When orthorhombic Al3Ca2Ge in Pmm2 is calculated with r2SCAN, the second-order elastic constant C11 is 130 GPa, the second-order elastic constant C12 is 24.4 GPa, the second-order elastic constant C13 is 41.8 GPa, the second-order elastic constant C22 is 49.3 GPa, the second-order elastic constant C23 is 21.4 GPa and the second-order elastic constant C33 is 142 GPa. When YCu2Ga2 in P4/nmm is calculated with r2SCAN, the second-order elastic constant C11 is 166 GPa, the second-order elastic constant C12 is 56.0 GPa, the second-order elastic constant C13 is 91.2 GPa, the second-order elastic constant C33 is 139 GPa, the second-order elastic constant C44 is 49.0 GPa and the second-order elastic constant C66 is 41.0 GPa.